Computed values

With r²SCAN+rVV10, we obtain for the reaction Zr-O + NH3 → Zr-NH2 + H-O of one molecule with one Zr-O bond in non-crystalline Zr2Al2O7 (at one 2.03 Å bond picked for a low transition state and for a low product, with the attacked Zr bonded to 7 O, and the leaving O to 1 Al and 2 Zr at angles of 104° and 129° to the bond, at the transition state) (remark: a learned potential made the glass; other bonds change too; the attacked bond doesn't fully break) a QTAIM charge of the attacked Zr center of 2.66 e, a Bader charge on the leaving O atom of -1.47 e, a partial charge (Bader) on the molecule's N of -1.52 e and a Bader charge of the transferred hydrogen of 0.63 e.